a single N-for-Si substitution 4.5 Å deep in the Mo/Si-terminated (110) slab of tetragonal MoSi2 (N relaxes off the site) was studied in RPBE on rescaled rev-vdW-DF2 geometries (remark: the same calculation in rev-vdW-DF2 missed its lab check on pure metals), where its N-on-Si defect formation energy E_f (chemical potentials: gas-phase NH3 − 3/2 H2 for N, elemental solid for Si) equals 4.36 eV.
Within HSE, B on Si's site next to a vacancy of O in Si2N2O (space group Cmc21) (charge 0, spin 1/2, about C1 symmetry, nucleus: O with 2 Si at 1.62 Å, 3.78 Å from the atom with the most spin) is found to have an isotropic part of the ¹⁷O hyperfine tensor of -5.24 MHz, a ¹⁷O anisotropic hfi parameter (A∥ − a)/2 of -0.46 MHz, an eQV_zz/h at the ¹⁷O nucleus of -5.34 MHz, an asymmetry parameter η of 0.08, a site spin magnetisation (Voronoi-cell integration) of 0.003 electrons and a s-projected spin magnetization within the atom's PAW sphere of 0.001 electrons.
An In atom (bonded to 5 O; 3.19 Å from the defect) at an O vacancy holding one H (charge -1; as H on metal; the missing O was bonded to 2 In and 1 Ga; nearest metals Ga at 1.7 Å, In at 2.1 Å, Zn at 2.7 Å, In at 3.4 Å and Zn at 3.5 Å) in amorphous In-Ga-Zn oxide (In:Ga:Zn = 4:2:3) was studied in r²SCAN (remark: not checked against measurements; a learned potential made the glass; it may ionize in a larger cell; metals trap two of the electrons, and in HSE06 such forms are almost never as stable as charge +1; includes a lasting rearrangement of the glass; without the cell's charged background, about 0.2 eV higher per unit of positive charge; with the core hole its sign may differ), where its In 1s binding energy shift without final-state effects, relative to the In average in the defect-free film equals 0.26 eV and its defect-induced initial-state shift in the In 1s binding energy of the same atom equals 0.14 eV.
ZrCuGa (space group P63/mmc) (r2SCAN structure) was studied in PBEsol + Boltzmann transport with a constant relaxation time (remark: the same calculation in r2SCAN missed its lab check on Hall coefficients for a constant mean free path; the lattice has imaginary phonons at 295 K in one or more functionals), where its ordinary R_H (B ∥ a, B → 0, 295 K) equals 0.341 ×10⁻¹⁰ m³/C, its 295 K low-field ordinary Hall coefficient (B along c, electrons negative, holes positive) equals 5.86 ×10⁻¹⁰ m³/C and its direction-averaged ordinary low-field Hall coefficient R_H at 295 K (negative for electrons) equals 2.18 ×10⁻¹⁰ m³/C.
Within HSE, YMgAl (space group P-62m) (r2SCAN structure) is found to have a v_F (Fermi-surface average) of 5.37 ×10⁵ m/s.
A N substitutional on O in anatase TiO2 (space group I41/amd) (charge +2, spin 1/2, about Cs symmetry) was studied in r2SCAN on HSE06 geometries (remark: this charge is never the stable one), where its spin population summed over all N atoms equals 0.71 electrons, its spin population summed over all O atoms equals 0.32 electrons and its spin population summed over all Ti atoms equals -0.03 electrons.
substitutional Ga at the Ni site 4.0 Å below the Ni/Si-terminated NiSi(111) surface (axes b < a < c) was studied in rev-vdW-DF2, where its vertical offset of Ga above the highest atoms of the clean substrate equals -3.89 Å, its displacement Δr of Ga from its nominal lattice site equals 0.10 Å, its shortest Ga–Si distance equals 2.44 Å, its shortest Ga–Ni distance equals 2.60 Å, its atoms-in-molecules (AIM) charge of gallium equals 0.16 e and its maximum host-atom displacement Δr_max equals 0.22 Å.
Within ωB97M-V/SMD//B3LYP-D4, the first transition state in SiCN etching by aqueous HF with H3O⁺, modeled as Si-N bond breaking in the Si(OH)3-N(CH3)2 cluster (3 further explicit waters, etchant at 1 mol/L, its parts already together, associative path; at this point: Si-F forms and H transfer) is found to have a Si-N Wiberg bond order (bond to the leaving group) of 0.49, an intrinsic atomic orbital (IAO) charge on the Si center of 1.89 e, an IAO charge on the leaving N of -0.49 e and a Wiberg bond index of the forming Si–F bond of 0.17.
Within r2SCAN ΔSCF on r2SCAN+rVV10 geometries, a surface Ru atom (bonded to 6 Al and 4 Ru, and to Sn of the adsorbate; level with the adsorbate-free surface's top heavy atom) beside reacted SnCl4 (split into Cl2Sn (on Ru) and 2 × Cl (on Al and Ru)) on bare (110) face of RuAl (coverage 1.00 per nm²) (remark: its lab check passed, but had no case like this; other products may be lower) is found to have a ruthenium 3d5/2 core-electron binding energy shift (ΔCEBE) from the same level in the substrate of 0.15 eV, an initial-state term of ΔE_B(Ru 3d5/2) relative to the substrate line of 0.13 eV and a relaxation contribution to the Ru 3d5/2 chemical shift with respect to the substrate peak of 0.02 eV.
A surface Ge atom (bonded to 3 Ge, and to B of the adsorbate; 0.4 Å below the adsorbate-free surface's top heavy atom) beside reacted BCl3 (split into BCl2 (on Ge) and Cl (on Ge)) on pristine p(2×2)-reconstructed Ge(100) with buckled dimers (coverage 0.78 per nm²) was studied in r2SCAN on r2SCAN+rVV10 geometries (remark: other products may be lower), where its ground-state q_Bader(Ge) equals 0.11 e and its Bader atomic charge q(Ge) in the core-hole final state, hole charge counted equals -0.28 e.
Within harmonic transition-state theory on rev-vdW-DF2, the reaction Ru(Me-amd)2(CO)* → Ru(Me-amd)2* + CO* on Ru(10-11) (Me-amd: N,N'-dimethylacetamidinate) (remark: this method missed its lab check on barriers) is found to have a log10 of the rate constant of the forward reaction in s⁻¹ at 200 °C of 10.6, a log10 of the rate constant of the forward reaction in s⁻¹ at 300 °C of 11.1, a log10 of the rate constant of the forward reaction in s⁻¹ at 400 °C of 11.4 and a lg(k_rev/s⁻¹) at 300 °C, site-normalised, unit coverages of 5.9.
The extrinsic-type stacking fault on the (0001) plane of Si (space group P63/mmc) (repeated every 54 Å) was studied in TASK on r2SCAN geometries (remark: not checked against measurements; a shift away from the gap comes only from the repetition), where its theoretical bandgap narrowing equals -0.025 eV, its valence band edge shift with respect to the perfect crystal equals -0.023 eV and its conduction band offset relative to the perfect crystal (positive upward) equals 0.002 eV.
the lithium–scandium neutral-atom pair in isolation (lowest electronic state found, classical scattering by the repulsive part of the potential, by centre-of-mass energy) was studied in scalar-relativistic PBE0 (remark: not checked against measurements), where its diffusion cross section at 100 eV equals 1.65 Å², its diffusion cross section at 300 eV equals 0.758 Å², its diffusion cross section at 1000 eV equals 0.292 Å² and its diffusion cross section at 3000 eV equals 0.0998 Å².
Within r2SCAN+rVV10, wurtzite CdS, 180° domain wall, (11-20) wall plane (the armchair inversion boundary, at +3% biaxial strain across the polar axis) (remark: this method missed its lab check) is found to have an expansion normal to the domain wall of 10 pm.
Within harmonic transition-state theory on RPBE//rev-vdW-DF2, the reaction cyclo[CH(O)CH2CHCHCHCHCH2CH]* + O* → cyclo[C(O)CH2CHCHCHCHCH2CH]* + OH* on Cu(111) is found to have a log10 k_fwd (s⁻¹ per site, unit coverages) at 200 °C of 7.1, a log10 k_fwd (s⁻¹ per site, unit coverages) at 300 °C of 8.4, a log10 k_fwd (s⁻¹ per site, unit coverages) at 400 °C of 9.3 and a lg(k_rev/s⁻¹) at 300 °C, site-normalised, unit coverages of -0.7.
Within r2SCAN+rVV10, an Al_Zr–V_O pair at the 180° domain wall lying in the (010) plane of the polar o-phase (Pca2₁) of ZrO2 (with the tetragonal pattern reversed and the polar layers in register, which is locally Pbca, charge +1, defect at (0, 0, 0) and (0.25, -0.25, 0.25) of the non-polar parent's cell, 3-fold O site, one defect per 54 Å² of wall, wall moving with oxygen crossing the cation plane) (remark: not checked against measurements; a lower path may be missing; uncorrected for its images' field, which can attract the wall) is found to have a migration barrier for the domain-wall step through the defect, easier direction of 0.758 eV, a ΔE‡ of the domain-wall step through the defect, harder direction of 0.881 eV, an overall energy barrier for the domain wall to pass the defect, easier direction of 0.923 eV and a highest overall energy barrier for domain-wall motion past the defect in the harder direction of 0.924 eV.
Within transition-state theory on rev-vdW-DF2//r2SCAN+rVV10 (no better than guessing on published processes), the initial uptake of MoCl5 after the inhibitor aniline (100 Pa; a layer with a one-molecule gap in each cell wherever it stays) on bare C54-TiSi2(001) versus amorphous SiO2 with 4.1 OH per nm² (precursor at 10 Pa) (remark: this method missed its lab check on sticking probabilities; first steps on ideal surfaces, not a film's selectivity; one patch of a glass that a learned potential made; the slab has a lower form; this approach missed its lab check on selectivity; uptake on SiO2 may be too low; uptake on TiSi2(001) is rough) is found to have a log10 of the uptake rate ratio, TiSi2(001) versus SiO2, 250 °C of 2.0.
Within ωB97M-V/SMD//B3LYP-D4 with 12 explicit outer waters plus a DLPNO-CCSD(T) correction found without them, the aqueous half-reaction [PtCl(OH)3(H2O)2] + 2 H⁺ + 2 e⁻ ⇌ [PtCl(OH)(H2O)2] + 2 H2O (remark: the method's mean absolute error on like measurements is 0.09 V) is found to have an E⁰ vs. standard hydrogen electrode of 0.92 V.
the gas-phase dissociation MoCl4(NEt2) → MoCl3(NEt2) + Cl was studied in ωB97M-V//ωB97X-D3(BJ) (remark: not checked against measurements), where its dissociation energy at 0 K equals 2.23 eV.
the fluorine-on-oxygen substitutional defect in amorphous indium-gallium-zinc oxide (In:Ga:Zn molar ratio of 2:1:2) (Fermi level at the conduction band minimum, against ½F2 and ½O2) was studied in HSE (remark: a learned potential made the glass; not checked against measurements; some sites trap no further electrons; some of its traps are shallow in r2SCAN, and may ionise in a larger cell), where its site-to-site variation (standard deviation) of ΔH_f for the defect with charge -1 equals 0.54 eV.
a w-AlN(0001) capacitor (Ir(111) electrodes, shorted, V = 0) (8 cation planes thick, fcc Ir strained to fit the film, abrupt single-domain model) was studied in self-consistent HSE06 on r2SCAN+rVV10 geometries (remark: not checked against measurements; a hybrid is unreliable in the metal), where its E_⊥ in the film (normal to the film plane, negative if opposing P) equals 1.1 MV/cm.
Within HSE06 on r2SCAN geometries, an O atom (bonded to 1 In and 3 Zn; 3.01 Å from the defect) at interstitial H (charge -1; as H on metal; nearest metals Zn at 1.7 Å, Zn at 1.8 Å, In at 2.2 Å, Zn at 3.3 Å and Zn at 3.3 Å) in amorphous In-Zn-O with In:Zn = 1:1 (remark: such values missed their lab check; a learned potential made the glass; usually not the lowest form at this charge; includes a lasting rearrangement of the glass) is found to have a ¹⁷O quadrupolar coupling constant C_Q of 1.67 MHz.
Within HISS, an N vacancy near the interface of SiO2 on GaN(1-100) (4.4 Å into the GaN from interface 2, at a site bonded to 4 Ga) (remark: one site in one model; the same calculation in HSE06 missed its lab check) is found to have a defect effective U parameter centered on charge state +2 of 0.00 eV, a defect effective U parameter centered on charge state +1 of 2.73 eV and a defect effective U parameter centered on charge state 0 of 0.18 eV.
Au on the Al site in AuAl2 (space group Fm-3m) was studied in LAK + defect scattering theory (remark: not checked against measurements; spin-orbit coupling would change it), where its residual resistivity per atomic percent in the dilute limit equals 5.31 μΩ cm per at.%.
Within rev-vdW-DF2, the reaction TiCp(NH)Cl3* → TiCp(NH)Cl2* + Cl* on N/Ti-terminated TiN(100) is found to have a Ti–Cl distance in the transition state, breaking bond of 4.27 Å, an abs(ν_imag) at the TS, rigid slab of 48 cm⁻¹, a Bader charge on the adsorbate in the transition state (net) of -1.41 e and a zero-point energy contribution to the forward activation barrier of -0.02 eV.
Within harmonic transition-state theory on RPBE//rev-vdW-DF2, the reaction Co(acac)* → Co(CH3C(O)CHC(CH2)O)* + H* on Al/Co-terminated CoAl(110) (acac: acetylacetonate) (remark: the program warned about an electronic state) is found to have a log10 of the rate constant of the forward reaction in s⁻¹ at 200 °C of 10.0, a log10 of the rate constant of the forward reaction in s⁻¹ at 300 °C of 10.7, a log10 of the rate constant of the forward reaction in s⁻¹ at 400 °C of 11.1 and a lg(k_rev/s⁻¹) at 300 °C, site-normalised, unit coverages of 4.6.
Within r2SCAN+rVV10//rev-vdW-DF2, Mo3Si (111) (space group Pm-3n) (outer planes as cut: Mo3/Si/Mo3/Si at depths of 0.0/0.7/1.4/2.1 Å) (remark: not checked against measurements) is found to have a vacuum work function of 4.06 eV.
Within r²SCAN, Sb_i in amorphous Al2O3 (charge +4, mean over cells' lowest sites) (remark: this method missed its lab check; a learned potential made the glass; charge or spin leaves the guest in some cells; an electronic state is unsure) is found to have a NN distance around Sb of 2.02 Å.
Within r2SCAN+rVV10, Ti on Mo's site in free-standing monolayer 2H-MoSe2 (remark: a lower bound, as the guest's own compounds aren't counted; not checked against measurements) is found to have a neutral defect formation energy under Mo-rich conditions, with μ_Ti referenced to hcp Ti of -0.44 eV and a neutral defect formation energy under Se-rich conditions, with μ_Ti referenced to hcp Ti of -2.48 eV.
Within ωB97M-V//r2SCAN+rVV10, the reaction Hf* + F* + Hdmae(g) → Hf(dmae)* + HF(g) (dmae = 2-dimethylaminoethoxide) at a top Hf atom (originally bonded to already come out onto the surface, 6.3 Å from its site, and has 6 F) on fluorinated monoclinic HfO2(-111), with 18.3 F per nm² (in a rebuilt form of the surface, 1.31 nm² cell) (remark: not checked against measurements; the surface has many rebuilt forms, and lower ones may exist; the surface is metastable, as it has a lower form) is found to have a reaction energy of the ligand's uptake of -0.88 eV.
A Ce substitutional on Al in AlN (charge +1) was studied in r²SCAN, where its separation between the cerium atom and each of its 3 nearest nitrogen atoms equals 2.16 Å, its stretching force constant between cerium and each of its 3 nearest nitrogen atoms equals 10.4 eV/Å², its distance between Ce and its 4th closest N neighbour equals 2.21 Å and its Ce–N stretching force constant for the 4th nearest N atom equals 8.3 eV/Å².
the elementary step *HI → *H + *I on the Hf/N-terminated (100) surface of HfN was studied in harmonic transition-state theory on rev-vdW-DF2 (remark: this method missed its lab check on barriers; the program warned about an electronic state; probably too high; no saddle, as the path falls straight to the products; a reactant or product has no intact minimum), where its lg(k_rev/s⁻¹) at 300 °C, site-normalised, unit coverages equals -6.4.